First-principles data

Crystal; Space group; Case; Functional; Remark; Result
tetragonal Y4HfTiIr2Si4; #121; -; PBEsol; -; spin polarization near E_F -0.85 %
tetragonal Mg2Ni4C (magnesium nickel carbide); #141; -; r²SCAN; -; density of states within about 0.4 eV of the Fermi energy 0.501 states/eV per atom
tetragonal Ti-Ru-Fe compound Ti6RuFe; #139; -; PBEsol; without LO-TO splitting; highest-frequency Γ mode without LO–TO splitting 304 cm-1
tetragonal V-Pd compound VPd; #129; (100) face, film 18.3 angstroms in thickness; HSE06; doubtful: it includes the strain energy of another functional's geometry; surface energy 2.0 J/m^2